First-principles data

formula, case, functional, remark, result
gaseous GeH3(NiPr2), name: (diisopropylamino)germane, PBE0-D3(BJ)//ωB97X-D3(BJ), not checked against measurements, vertical ionisation energy (VIE) 7.57 eV; adiabatic IP 7.17 eV
amorphous indium zinc oxide with an atomic In:Zn ratio of 1:1, "O atom (bonded to 2 In and 2 Zn; to 1 In and 3 Zn without the defect; 3.62 Å from the defect) at interstitial H (charge +1; as a hydroxyl; nearest metals In at 2.3 Å, Zn at 2.5 Å, In at 2.6 Å, In at 2.6 Å and In at 2.9 Å)", DFT (r2SCAN), such values missed their lab check; a learned potential made the glass, ¹⁷O NMR quadrupolar coupling parameter C_Q 3.07 MHz; EFG tensor asymmetry 0.45
free-standing slab model of the (110) surface of polar orthorhombic Pmn2_1 HfO2 containing 5 cation layers, "O exchanged for NH on both surfaces at 2 per 47 Å² each, indexed to lattice parameters 3.4, 5.1 and 3.8 Å", r2SCAN on r2SCAN+rVV10 geometries, not checked against measurements, "surface energy γ (mean of both faces, relative to the crystal and free NH3 and H2O at 0 K) 2.2 J m⁻²; E_rel w.r.t. bulk monoclinic P21/c, NH3(g) and H2O(g) at 0 K 754.5 meV per cation; E_rel of the parent crystal (reference: bulk monoclinic P21/c) 125.0 meV per cation; ΔE_rxn of the bare slab with NH3, evolving H2O, per O exchanged for NH (negative if exothermic) 1.091 eV"
amorphous InGaZnO4 quenched at 270 K/ps, "O atom (neighbours Ga at 1.88 Å (which has 5 O), Ga at 1.92 Å (5 O), In at 2.29 Å (6 O); 2.6 Å from the defect) at interstitial H (charge -1; as H on metal; nearest metals Ga at 1.6 Å, Zn at 2.5 Å, Zn at 2.8 Å, Ga at 3.1 Å and Ga at 3.2 Å)", LAK on r2SCAN geometries, such values missed their lab check; a learned potential made the glass; usually not the lowest form at this charge, ¹⁷O NMR quadrupolar coupling parameter C_Q -4.02 MHz; EFG tensor asymmetry 0.86